Calculated properties

Task: estimate the DFT (PBE) result for Zr2FeCo3 (space group R-3m, No. 166).
Answer: volume 13.9 Å³/atom

Q: What does r²SCAN0 give for LiMgF3 (space group R-3c, No. 167)?
A: The formation energy is -3.62 eV/atom.

Q: What does DFT (r2SCAN) give for TlCd(NO2)3 (space group Cm, No. 8)?
A: The magnetic moment is 0.00 μB/atom.

Task: estimate the DFT (r2SCAN) result for ScV2Al4 (space group I4/mmm, No. 139).
Answer: formation energy -0.41 eV/atom

Task: estimate the DFT (r2SCAN) result for Sc2Fe (space group I4/mmm) (remark: the magnetic order is undecided).
Answer: magnetic moment 0.00 μB/atom

Q: What does DFT (PBE) give for KIO4 (space group I41/a, No. 88)?
A: The density is 3.41 g/cm³, the energy above competing phases is 91 meV/atom and the cohesive energy is 3.12 eV/atom.
Experiment gives KIO4 (I41/a) a density of 3.62 g/cm³.

Q: What does DFT (r2SCAN) give for PaTl3 (space group Pm-3m, No. 221)?
A: The formation energy is 0.00 eV/atom.

Task: estimate the DFT (r2SCAN) result for EuYO3 (space group P3m1, No. 156) (remark: the magnetic order is undecided).
Answer: largest atomic moment 5.95 μB, magnetisation 1.00 T and lead of parallel spins over the best other order 1 meV per magnetic atom